## Ni4Zn [I4/m], (110) surface plane, 3.9 Å film
PBEsol+SOC results
work function: 4.53 eV

## CaY2Zn2 [P4/mbm], (101) surface plane, 11.8 Å film
DFT (r2SCAN) results
work function: 3.04 eV

## Ta4Ru [I4/m], (110) surface plane, 10.2 Å film
DFT (r2SCAN) results
theoretical band gap: 0.00 eV

## RaZnPF [P4/nmm], (100) surface, 8.3 Å film
SOGGA results
ionization potential: 3.61 eV